[harmonic transition-state theory on r²SCAN+rVV10//rev-vdW-DF2] SiN(C(CH3)(NCH3))(CH3)* → Me-amd* + Si* on Ru(10-11), Me-amd: N,N'-dimethylacetamidinate (remark: the same calculation in rev-vdW-DF2 missed its lab check on barriers): log10 of the forward rate constant in s⁻¹ at 200 °C = 5.4, log10 of the forward rate constant in s⁻¹ at 300 °C = 6.9, log10 of the forward rate constant in s⁻¹ at 400 °C = 8.0, common logarithm of the rate constant of the back reaction in s⁻¹ per site, at 300 °C and unit coverages = 2.8
[harmonic transition-state theory on RPBE//rev-vdW-DF2] elementary step BHF2* + * → BF2* + H* on Mo(111) (remark: no saddle was found on the path): log10 of the forward rate constant in s⁻¹ at 200 °C = 12.4, log10 of the forward rate constant in s⁻¹ at 300 °C = 12.7, log10 of the forward rate constant in s⁻¹ at 400 °C = 12.9, common logarithm of the rate constant of the back reaction in s⁻¹ per site, at 300 °C and unit coverages = 10.4, log10 of the reaction probability per gas-surface collision at 300 °C = 0.0